Crystal, Symmetry, System, Functional, Remark, Result
4H-SiC, P63mc, "Mg on Si's site next to N on C's site, in its lowest form at each charge", HSE06, not checked against measurements, "Fermi level above EV at which the stable charge state changes between +1 and 0, for a hydrostatic volume change of -1.5% 0.306 eV; Fermi level above EV at which the stable charge state changes between +1 and 0, for a hydrostatic volume change of +1.5% 0.309 eV; (+1/0) charge transition level above the VBM at -2% biaxial strain in the (001) plane 0.144 eV; (+1/0) charge transition level above the VBM at +2% biaxial strain in the (001) plane 0.280 eV; (+1/0) charge transition level above the VBM at -1% strain under uniaxial stress along [100], most favorable defect orientation 0.224 eV; (+1/0) charge transition level above the VBM at +1% strain under uniaxial stress along [100], most favorable defect orientation 0.280 eV"
3C-gallium phosphide, -, "Re incorporated on the Ga sublattice (Re_Ga), most favourable atomic arrangement for each defect charge", HSE06, a doubtful electronic state; not checked against measurements, "Fermi level above EV at which the stable charge state changes between +1 and 0, for a hydrostatic volume change of -1.5% 0.375 eV; Fermi level above EV at which the stable charge state changes between +1 and 0, for a hydrostatic volume change of +1.5% 0.414 eV; thermodynamic transition level +1/0 above the valence band edge for -2% biaxial strain on (001), in the most stable defect orientation 0.307 eV; (+1/0) charge transition level above the VBM at -1% strain under uniaxial stress along [110], most favorable defect orientation 0.332 eV; (+1/0) charge transition level above the VBM at +1% strain under uniaxial stress along [110], most favorable defect orientation 0.365 eV"
alpha-Al2O3, R-3c, "Ca on Al's site next to Cl on O's site, in its lowest form at each charge", HSE06, the supercell may bias an open shell's anisotropy; not checked against measurements, "Fermi level above EV at which the stable charge state changes between +2 and +1, for a hydrostatic volume change of -1.5% 0.287 eV; Fermi level above EV at which the stable charge state changes between +2 and +1, for a hydrostatic volume change of +1.5% 0.353 eV; (+2/+1) charge transition level above the VBM at -2% biaxial strain in the (001) plane 0.271 eV; (+2/+1) charge transition level above the VBM at +2% biaxial strain in the (001) plane 0.176 eV; (+2/+1) charge transition level above the VBM at -1% strain under uniaxial stress along [100], most favorable defect orientation 0.323 eV; (+2/+1) charge transition level above the VBM at +1% strain under uniaxial stress along [100], most favorable defect orientation 0.295 eV"
sinoite (disilicon dinitride oxide), -, "N-H pair (N_O–H_i), most favourable atomic arrangement for each defect charge", HSE06, the pair may not be bound; not checked against measurements, "Fermi level above EV at which the stable charge state changes between 0 and -2, for a hydrostatic volume change of -1.5% 5.561 eV; Fermi level above EV at which the stable charge state changes between 0 and -2, for a hydrostatic volume change of +1.5% 5.427 eV; (0/-2) charge transition level above the VBM at -2% biaxial strain in the (001) plane 5.703 eV; (0/-2) charge transition level above the VBM at +2% biaxial strain in the (001) plane 5.329 eV; Fermi level above EV at which the stable charge state changes between 0 and -2, at -1% strain under uniaxial stress along [100] 5.556 eV; Fermi level above EV at which the stable charge state changes between 0 and -2, at +1% strain under uniaxial stress along [100] 5.420 eV"
baddeleyite-type hafnium oxide, -, "Al-Sn pair (Al_Hf–Sn_Hf), most favourable atomic arrangement for each defect charge", HSE06, not checked against measurements, "Fermi level above EV at which the stable charge state changes between -1 and -3, for a hydrostatic volume change of -1.5% 4.630 eV; Fermi level above EV at which the stable charge state changes between -1 and -3, for a hydrostatic volume change of +1.5% 4.335 eV; (-1/-3) charge transition level above the VBM at -2% biaxial strain in the (001) plane 4.850 eV; (-1/-3) charge transition level above the VBM at +2% biaxial strain in the (001) plane 4.133 eV; Fermi level above EV at which the stable charge state changes between -1 and -3, at -1% strain under uniaxial stress along [100] 4.569 eV; Fermi level above EV at which the stable charge state changes between -1 and -3, at +1% strain under uniaxial stress along [100] 4.375 eV"
zinc-blende GaSb, F-43m, "vacancy of Ga next to interstitial H, in its lowest form at each charge", HSE06, not checked against measurements, "Fermi level above EV at which the stable charge state changes between -1 and -2, for a hydrostatic volume change of -1.5% 0.230 eV; Fermi level above EV at which the stable charge state changes between -1 and -2, for a hydrostatic volume change of +1.5% 0.234 eV; thermodynamic transition level -1/-2 above the valence band edge for -2% biaxial strain on (001), in the most stable defect orientation 0.235 eV; thermodynamic transition level -1/-2 above the valence band edge for +2% biaxial strain on (001), in the most stable defect orientation 0.145 eV; (-1/-2) charge transition level above the VBM at -1% strain under uniaxial stress along [110], most favorable defect orientation 0.218 eV; (-1/-2) charge transition level above the VBM at +1% strain under uniaxial stress along [110], most favorable defect orientation 0.220 eV"
zinc-blende CdTe, F-43m, "vacancy of Te next to interstitial H, in its lowest form at each charge", HSE06, the pair may not be bound; a charge isn't stable at this strain; not checked against measurements, "Fermi level above EV at which the stable charge state changes between +3 and +1, for a hydrostatic volume change of -1.5% -0.026 eV; thermodynamic transition level +3/+1 above the valence band edge for -2% biaxial strain on (001), in the most stable defect orientation -0.095 eV"
zirconium silicate (ZrSiO4), I41/amd, "La-vacancy pair (La_Zr–Vac_O), most favourable atomic arrangement for each defect charge", HSE06, the supercell may bias an open shell's anisotropy; not checked against measurements, "Fermi level above EV at which the stable charge state changes between -1 and -2, for a hydrostatic volume change of -1.5% 6.333 eV; Fermi level above EV at which the stable charge state changes between -1 and -2, for a hydrostatic volume change of +1.5% 6.211 eV; (-1/-2) charge transition level above the VBM at -2% biaxial strain in the (001) plane 6.235 eV; (-1/-2) charge transition level above the VBM at +2% biaxial strain in the (001) plane 6.289 eV; (-1/-2) charge transition level above the VBM at -1% strain under uniaxial stress along [100], most favorable defect orientation 6.251 eV; (-1/-2) charge transition level above the VBM at +1% strain under uniaxial stress along [100], most favorable defect orientation 6.265 eV"